First-principles data

- alpha-Al2O3, F_{i}, charge state -1: HSE06 hybrid DFT distance from F to Al (the 2 nearest Al) 1.80 Å, stretching force constant between F and Al (the 2 nearest Al) 6.8 eV/Å², distance from F to O (the 6 nearest O) 2.18 Å, stretching force constant between F and O (the 6 nearest O) 9.7 eV/Å²